Relaxed structures from a DFT study of the aqueous equilibrium [Co(C2H3O2)(H2O)5]²⁺ + C2H3O2⁻ ⇌ [Co(C2H3O2)2(H2O)4]⁺ + H2O; ligand, in any protonation state: acetate

They can include metastable forms and fragments. Learned potentials proposed many of the starting structures.

A dissolved species (4 C, 1 Co, 14 H and 8 O atoms, charge +1, singlet), relaxed in B3LYP-D4 in a continuum of water:
27
pbc="F F F"
Co 1.059 0.014 0.392
O 0.291 -0.098 -1.32
C -0.422 -1.076 -1.78
C -1.096 -0.796 -3.097
O -0.577 -2.165 -1.192
H -2.024 -0.239 -2.888
H -0.462 -0.169 -3.737
H -1.353 -1.735 -3.604
O -0.635 -0.008 1.211
C -1.51 0.941 1.229
C -2.849 0.554 1.798
O -1.304 2.094 0.795
H -3.403 1.445 2.118
H -3.42 0.045 1.003
H -2.73 -0.151 2.632
O 1.948 0.25 2.116
O 1.06 -1.882 0.718
O 2.825 -0.164 -0.428
O 1.123 1.919 0.171
H 0.385 -2.211 0.026
H 0.15 2.193 0.352
H 1.908 1.174 2.423
H 3.479 0.466 -0.075
H 1.919 -2.263 0.464
H 1.529 -0.28 2.818
H 1.313 2.151 -0.754
H 2.794 -0.01 -1.389

A dissolved species (4 C, 1 Co, 12 H and 7 O atoms, charge +1, singlet), relaxed in B3LYP-D4 in a continuum of water:
24
pbc="F F F"
Co -0.205 -0.37 0.43
O -0.641 0.132 2.249
C -0.13 1.283 2.028
C -0.034 2.343 3.059
O 0.324 1.424 0.839
H 0.903 2.184 3.619
H -0.876 2.266 3.759
H 0.002 3.333 2.586
O 0.514 -0.579 -1.309
C 0.064 -0.081 -2.413
C 0.95 -0.292 -3.612
O -1.012 0.548 -2.503
H 1.815 0.386 -3.524
H 1.334 -1.321 -3.627
H 0.407 -0.067 -4.538
O -0.928 -2.173 0.362
O 1.52 -0.995 1.06
O -1.886 0.316 -0.153
H -2.564 -0.381 -0.106
H 2.032 -1.366 0.319
H -0.843 -2.65 1.207
H 1.458 -1.703 1.726
H -1.717 0.492 -1.151
H -0.486 -2.729 -0.305

A dissolved species (4 C, 1 Co, 14 H and 8 O atoms, charge +1, singlet), relaxed in B3LYP-D4 in a continuum of water:
27
pbc="F F F"
Co -0.634 -0.725 -0.111
O 0.944 -0.536 -1.147
C 2.163 -0.677 -0.754
C 3.21 -0.353 -1.786
O 2.489 -1.033 0.4
H 4.163 -0.834 -1.53
H 3.355 0.741 -1.79
H 2.878 -0.654 -2.789
O -0.379 1.062 0.435
C -1.15 1.792 1.171
C -0.667 3.204 1.377
O -2.227 1.4 1.667
H 0.419 3.219 1.546
H -0.873 3.775 0.457
H -1.196 3.673 2.216
O -0.803 -2.563 -0.76
O -2.35 -0.933 0.745
O -1.569 -0.145 -1.712
O 0.246 -1.385 1.444
H -2.333 -1.635 1.419
H -1.266 0.733 -2.006
H 0.082 -0.812 2.214
H -0.555 -3.213 -0.077
H -2.528 -0.059 -1.559
H -0.19 -2.719 -1.501
H 1.244 -1.281 1.196
H -2.473 -0.042 1.236

A dissolved species (4 C, 1 Co, 14 H and 8 O atoms, charge +1, singlet), relaxed in B3LYP-D4 in a continuum of water:
27
pbc="F F F"
Co -0.675 -0.754 -0.086
O 0.927 -0.705 -1.096
C 2.132 -0.627 -0.638
C 3.196 -0.401 -1.679
O 2.424 -0.704 0.574
H 4.173 -0.737 -1.308
H 3.247 0.682 -1.88
H 2.941 -0.909 -2.619
O -0.388 1.061 0.33
C -1.014 1.779 1.205
C -0.523 3.198 1.316
O -1.965 1.364 1.9
H 0.576 3.222 1.331
H -0.858 3.751 0.423
H -0.933 3.677 2.213
O -0.904 -2.604 -0.669
O -2.364 -0.894 0.841
O -1.627 -0.203 -1.688
O 0.185 -1.342 1.513
H -2.392 -0.024 1.376
H -1.269 -0.625 -2.49
H -0.116 -0.852 2.298
H -1.251 -3.172 0.043
H -1.528 0.757 -1.829
H -0.054 -3.001 -0.934
H 1.164 -1.084 1.344
H -3.103 -0.853 0.21

A dissolved species (4 C, 1 Co, 14 H and 8 O atoms, charge +1, singlet), relaxed in B3LYP-D4 in a continuum of water:
27
pbc="F F F"
Co 0.692 -0.44 0.534
O 0.128 1.201 -0.198
C 0.879 2.158 -0.634
C 0.14 3.269 -1.331
O 2.123 2.182 -0.523
H -0.846 3.433 -0.876
H -0.016 2.965 -2.38
H 0.734 4.192 -1.316
O -1.096 -1.04 0.381
C -1.724 -1.351 -0.704
C -3.195 -1.624 -0.533
O -1.185 -1.405 -1.83
H -3.568 -2.246 -1.357
H -3.722 -0.656 -0.554
H -3.396 -2.099 0.436
O 2.524 0.097 0.833
O 0.216 0.161 2.317
O 1.143 -2.209 1.237
O 1.223 -0.995 -1.213
H 1.714 -1.835 -1.165
H 1.761 -2.181 1.989
H 2.572 0.981 0.32
H 0.221 1.133 2.385
H 0.352 -2.68 1.555
H 2.703 0.305 1.767
H -0.699 -0.109 2.517
H 0.322 -1.205 -1.657

A dissolved species (4 C, 1 Co, 12 H and 7 O atoms, charge +1, singlet), relaxed in B3LYP-D4 in a continuum of water:
24
pbc="F F F"
Co -0.02 -0.454 0.345
O 0.067 -0.76 -1.544
C -0.174 -2.002 -1.35
C -0.245 -2.996 -2.447
O -0.323 -2.309 -0.118
H -1.047 -3.718 -2.242
H 0.712 -3.543 -2.474
H -0.401 -2.494 -3.411
O 0.484 1.369 0.442
C -0.259 2.411 0.259
C 0.472 3.726 0.312
O -1.488 2.359 0.041
H 1.1 3.77 1.214
H 1.141 3.792 -0.561
H -0.235 4.563 0.296
O -0.242 -0.511 2.274
O 1.877 -0.832 0.472
O -1.889 -0.121 0.151
H 0.284 0.17 2.731
H 2.088 -1.546 1.1
H -2.357 -0.371 0.968
H 0.025 -1.363 2.664
H 2.358 -0.045 0.786
H -1.928 0.906 0.093

A dissolved species (4 C, 1 Co, 14 H and 8 O atoms, charge +1, singlet), relaxed in B3LYP-D4 in a continuum of water:
27
pbc="F F F"
Co 0.648 -0.377 0.549
O 0.251 1.068 -0.598
C 1.047 2.015 -0.964
C 0.468 2.972 -1.973
O 2.222 2.145 -0.558
H 0.603 2.53 -2.974
H 0.999 3.932 -1.937
H -0.608 3.115 -1.807
O -0.939 -1.203 -0.07
C -2.153 -0.844 0.189
C -3.212 -1.579 -0.588
O -2.454 0.056 1.001
H -3.291 -1.106 -1.581
H -4.182 -1.503 -0.081
H -2.93 -2.63 -0.736
O 2.39 0.255 1.091
O -0.19 0.596 1.964
O 0.889 -1.895 1.755
O 1.544 -1.267 -0.925
H 2.244 -1.879 -0.635
H 0.309 -2.639 1.511
H 2.512 1.078 0.49
H -1.184 0.506 1.721
H 1.796 -2.25 1.765
H 2.387 0.581 2.008
H -0.071 0.13 2.811
H 0.906 -1.808 -1.426

A dissolved species (4 C, 1 Co, 14 H and 8 O atoms, charge +1, singlet), relaxed in B3LYP-D4 in a continuum of water:
27
pbc="F F F"
Co 0.668 -0.409 0.512
O 0.194 1.129 -0.472
C 0.888 2.207 -0.62
C 0.198 3.296 -1.399
O 2.033 2.377 -0.15
H -0.353 2.872 -2.25
H 0.925 4.043 -1.742
H -0.533 3.784 -0.734
O -1.139 -0.954 0.381
C -1.756 -1.335 -0.689
C -3.241 -1.522 -0.536
O -1.192 -1.521 -1.788
H -3.719 -0.536 -0.659
H -3.489 -1.896 0.466
H -3.625 -2.199 -1.311
O 2.479 0.137 0.9
O 0.153 0.506 2.145
O 1.037 -2.083 1.446
O 1.219 -1.212 -1.13
H 1.627 -2.08 -0.96
H 1.627 -1.975 2.213
H 3.131 -0.374 0.39
H -0.793 0.357 2.327
H 0.22 -2.49 1.787
H 2.496 1.091 0.522
H 0.63 0.184 2.932
H 0.316 -1.399 -1.583

A dissolved species (4 C, 1 Co, 12 H and 7 O atoms, charge +1, quintet), relaxed in B3LYP-D4 in a continuum of water:
24
pbc="F F F"
Co -0.235 -0.114 0.124
O -1.575 -0.233 -1.557
C -0.638 0.12 -2.333
C -0.832 0.316 -3.797
O 0.492 0.33 -1.775
H -1.677 -0.286 -4.158
H -1.06 1.382 -3.968
H 0.088 0.07 -4.343
O 1.736 0.337 0.616
C 1.549 0.111 1.859
C 2.66 0.225 2.846
O 0.376 -0.239 2.183
H 3.234 -0.717 2.821
H 3.337 1.044 2.567
H 2.264 0.371 3.859
O -1.999 -0.72 1.041
O 0.276 -2.089 -0.144
O -0.75 1.86 0.394
H -2.087 -0.427 1.964
H -2.803 -0.427 0.577
H 0.385 -2.603 0.675
H -0.334 -2.597 -0.705
H -0.848 2.142 1.319
H -1.559 2.145 -0.065

A dissolved species (4 C, 1 Co, 14 H and 8 O atoms, charge +1, quintet), relaxed in B3LYP-D4 in a continuum of water:
27
pbc="F F F"
Co -0.821 0.773 0.274
O 1.921 1.663 1.917
C 1.912 0.48 1.535
C 3.07 -0.447 1.787
O 0.912 -0.04 0.887
H 3.476 -0.784 0.82
H 3.856 0.052 2.367
H 2.714 -1.341 2.321
O -1.152 -0.904 -0.934
C -0.522 -1.972 -1.058
C -0.981 -3.039 -1.996
O 0.581 -2.221 -0.408
H -2.051 -2.928 -2.209
H -0.417 -2.921 -2.937
H -0.757 -4.034 -1.589
O -1.797 0.249 1.686
O 0.224 1.445 -1.458
O -2.536 1.609 -0.643
O -0.279 2.673 0.947
H 0.845 -1.426 0.17
H -2.737 0.501 1.71
H -0.123 1.104 -2.299
H 0.245 2.412 -1.55
H -2.407 2.513 -0.978
H -2.855 1.092 -1.402
H -0.899 3.022 1.609
H 0.578 2.468 1.431

A dissolved species (4 C, 1 Co, 14 H and 8 O atoms, charge +1, quintet), relaxed in B3LYP-D4 in a continuum of water:
27
pbc="F F F"
Co -0.179 -0.654 0.427
O -0.417 0.427 2.22
C 0.056 1.515 1.746
C 0.125 2.752 2.573
O 0.435 1.464 0.543
H 0.541 2.514 3.564
H -0.9 3.13 2.721
H 0.729 3.521 2.075
O 0.558 -0.311 -1.395
C 0.105 0.462 -2.327
C 1.05 0.706 -3.475
O -1.023 0.994 -2.293
H 1.588 -0.216 -3.735
H 0.509 1.099 -4.345
H 1.795 1.45 -3.149
O -1.092 -2.016 1.813
O -0.368 -2.587 -0.602
O 1.677 -1.235 1.11
O -2.029 -0.063 -0.184
H -2.599 -0.812 -0.429
H 2.386 -0.58 0.999
H -1.463 -1.528 2.567
H 0.019 -3.339 -0.123
H 2.015 -2.066 0.736
H -1.822 0.434 -1.044
H 0.129 -2.524 -1.435
H -1.827 -2.535 1.444

A dissolved species (4 C, 1 Co, 10 H and 6 O atoms, charge +1, quintet), relaxed in B3LYP-D4 in a continuum of water:
21
pbc="F F F"
Co 0.49 0.379 0.532
O 0.861 -1.575 0.672
C 0.962 -1.732 -0.606
C 1.229 -3.071 -1.192
O 0.799 -0.684 -1.29
H 2.016 -3.58 -0.617
H 0.308 -3.67 -1.106
H 1.51 -2.982 -2.249
O -1.613 0.06 0.428
C -1.71 1.155 -0.193
C -2.992 1.712 -0.698
O -0.595 1.778 -0.384
H -3.842 1.122 -0.334
H -2.967 1.694 -1.8
H -3.084 2.762 -0.384
O 2.264 1.277 0.353
O 0.394 0.762 2.486
H 2.464 2.071 0.881
H 2.629 1.42 -0.538
H 1.201 0.735 3.03
H -0.325 0.367 3.01

A dissolved species with 12 outer waters (4 C, 1 Co, 38 H and 20 O atoms, charge +1, singlet), relaxed in B3LYP-D4 in a continuum of water:
63
pbc="F F F"
Co 0.581 0.701 -0.221
O 2.144 0.984 -1.276
C 3.3 1.38 -0.859
C 4.273 1.729 -1.957
O 3.613 1.494 0.344
H 5.298 1.777 -1.569
H 3.994 2.715 -2.362
H 4.205 1.001 -2.778
O 0.677 2.555 0.235
C 0.031 3.199 1.142
C 0.497 4.609 1.387
O -0.908 2.71 1.811
H 1.334 4.564 2.104
H 0.87 5.067 0.461
H -0.308 5.212 1.824
O 0.539 -1.15 -0.772
O -1.079 0.401 0.724
O -0.383 1.119 -1.852
O 1.603 0.212 1.31
H -1.053 -0.403 1.339
H -0.163 2.041 -2.16
H 1.197 0.348 2.224
H 0.808 -1.808 -0.067
H -1.367 1.058 -1.751
H 1.13 -1.299 -1.577
H 2.444 0.748 1.214
H -1.165 1.224 1.298
O -3.325 -3.128 2.069
H -4.147 -2.612 2.102
H -3.453 -3.841 2.716
O -1.003 -1.646 2.344
H -0.295 -2.22 1.966
H -1.833 -2.174 2.31
O 1.924 -1.361 -2.984
H 2.211 -0.432 -2.938
H 1.145 -1.372 -3.597
O 0.526 3.567 -2.43
H -0.118 4.284 -2.543
H 0.799 3.618 -1.494
O 0.98 -3.012 1.043
H 0.645 -3.879 0.678
H 1.851 -3.185 1.432
O -0.645 2.534 4.541
H -0.862 2.76 3.61
H -1.501 2.416 4.98
O -0.163 -5.217 0.051
H -1.056 -4.847 -0.184
H 0.215 -5.526 -0.786
O -2.97 0.563 -1.288
H -2.64 0.516 -0.366
H -3.738 1.154 -1.281
O -1.833 -1.906 -2.023
H -2.435 -1.145 -1.895
H -1.031 -1.65 -1.513
O 0.589 0.189 3.721
H -0.11 -0.456 3.485
H 0.119 0.986 4.066
O -2.575 -4.096 -0.484
H -2.879 -3.746 0.38
H -2.374 -3.301 -1.032
O -0.415 -1.579 -4.409
H -1.011 -1.682 -3.628
H -0.704 -0.76 -4.839
